First-principles data

| Formula | System | Method | Result |
|---|---|---|---|
| α-cristobalite SiO2(101) with 4.9 nm⁻² of single (non-geminal) silanols and 0.6 nm⁻² of added HF | recoil ejection of SiF from the surface, individual trajectory after a 27.94 eV surface-normal kick toward the vacuum on SiF as a whole, linked to the slab by 3 Si–O bonds, its Si located 3.13 Å below the uppermost atom, 1.63 nm² cell at 0 K | r2SCAN molecular dynamics | kinetic energy of SiF along the surface normal at t = 5.08 fs 24.88 eV; kinetic energy of SiF along the surface normal at t = 10.34 fs 18.93 eV; kinetic energy of SiF along the surface normal at t = 16.95 fs 13.13 eV; kinetic energy of SiF along the surface normal at t = 24.15 fs 9.84 eV; kinetic energy of SiF along the surface normal at t = 32.2 fs 7.75 eV; kinetic energy of SiF along the surface normal at t = 41.64 fs 6.10 eV |
| Si(100)-(2×1) surface with one OH and one H per dimer (all OH on one side of the dimer row) after substitution of F for OH at 0.8 sites/nm² | recoil ejection of SiF from the surface, SiF group with 3 Si–Si bonds to the solid and its Si at 2.11 Å below the outermost atom, launched as a whole with 8.701 eV along the outward normal, 1.18 nm² surface cell, T = 0 K, single trajectory | r2SCAN molecular dynamics | kinetic energy of SiF along the surface normal at t = 101.8 fs 0.97 eV; kinetic energy of SiF along the surface normal at t = 128.8 fs 0.69 eV |